DFT results

crystal, system, functional, remark, E_ads = E(surface + reactant) − E(surface) − E(reactant) [eV], ΔE_rxn from isolated reactants to product [eV], relative energy of the product at the best site found (separated reactants as zero) [eV]
(101) α-cristobalite SiO2 bearing 4.9 NH2 groups per nm², "etch step (*O)3Si(NH2) + HF(g) → (*O)2SiF(NH2) + *OH (HF breaking the Si-O back bond), A_cell = 1.63 nm²", RPBE//r²SCAN+rVV10, "not checked against measurements; the surface is metastable, as it has a lower form", -0.43, 0.59, -0.14